r2SCAN predicts that MgScAl3SiN6 (space group P2_1) has a low-frequency dielectric constant of 10. r2SCAN predicts that Ho2ZnTiO6 (space group P21/m) has a low-frequency dielectric constant of 36. r2SCAN predicts that KAu(IO3)4 (space group C2) has a low-frequency dielectric constant of 9. r2SCAN gives K3NaF4 (space group Fmm2) a low-frequency dielectric constant of 7. r2SCAN gives LiRaF3 (space group P63/mmc) a low-frequency dielectric constant of 13. Measurements on HfTiO4 (phase not stated) find a static permittivity of 34.6 (ceramic, furnace-cooled (low) form). r2SCAN gives hafnium titanate (space group Pnc2) a low-frequency dielectric constant of 32. r2SCAN gives Zr2N2Se (space group P6_3/mmc) a low-frequency dielectric constant of 23. r2SCAN gives Ho3ScO6 (space group R-3) a low-frequency dielectric constant of 13. r2SCAN predicts that rubidium calcium fluoride (space group Pm-3m) has a low-frequency dielectric constant of 13. r2SCAN gives K2NbO3(OH) (space group Pc) a low-frequency dielectric constant of 47. r2SCAN predicts that NaMgBN2 (space group I-4m2) has a low-frequency dielectric constant of 12. r2SCAN gives KLi(NO3)2 (space group P-4) a low-frequency dielectric constant of 6. r2SCAN+rVV10 gives K2SiSb2 (space group Ibam) a low-frequency dielectric constant of 11. r2SCAN gives LiMgF3 (space group Pna2_1) a low-frequency dielectric constant of 12. r2SCAN predicts that TlVO2(TeO3) (space group Pna2_1) has a low-frequency dielectric constant of 19. r2SCAN gives Ca2NiTiO6 (space group C2/m) a low-frequency dielectric constant of 50. As measured, CaF2 (Fm-3m) has a static permittivity of 6.81 (fluorite, at 1 MHz). HSE06 predicts that calcium fluoride (space group Fm-3m) has a low-frequency dielectric constant of 8. r2SCAN gives niobyl phosphate (space group Cc) a low-frequency dielectric constant of 12. r2SCAN+rVV10 predicts that RbNaBe2F6 (space group P1) has a low-frequency dielectric constant of 5. r2SCAN predicts that Li10Sc3TeBr17 (space group P1) has a low-frequency dielectric constant of 12. HSE06 gives KBeAs (space group Cmcm) a low-frequency dielectric constant of 8. PBEsol gives sodium antimony disulfide (space group R-3m) a low-frequency dielectric constant of 76. r2SCAN+rVV10 gives silver bismuth tetraiodide (space group Imma) a low-frequency dielectric constant of 17. r2SCAN+rVV10 predicts that KSnTaS5 (space group P1) has a low-frequency dielectric constant of 15. r2SCAN gives RbKSiF6 (space group F-43m) a low-frequency dielectric constant of 5. r2SCAN gives SrZnGeO4 (space group I-4) a low-frequency dielectric constant of 9. r2SCAN gives Zn7BeSi4O16 (space group P2) a low-frequency dielectric constant of 9. r2SCAN+rVV10 predicts that InSb(P2O7)2 (space group Pna21) has a low-frequency dielectric constant of 6. PBEsol gives LiBi2SbO6 (space group R3) a low-frequency dielectric constant of 33. r2SCAN+rVV10 gives Ra2CaCl6 (space group Immm) a low-frequency dielectric constant of 10. r2SCAN gives Na3HoCl6 (space group R3) a low-frequency dielectric constant of 6. HSE06 gives NaI2O4F3 (space group C2/m) a low-frequency dielectric constant of 16.